{"formula": "OH-containing amorphous SiO2 (OH/Si molar ratio 1/6, cell composition Si36O75H6)", "case": "reaction Si-OH + CH3OH → Si-OCH3 + H2O of one molecule with one Si-OH bond, at one 1.61 Å bond picked for a low transition state, with the attacked Si bonded to 4 O, and the leaving O to 1 H and 1 Si at an angle of 120° to the bond, in the product", "xc": "r2SCAN+rVV10", "remark": "the glass is a bond-switching model", "Si–O distance (attacked atom to the molecule's O) [angstrom]": 1.61}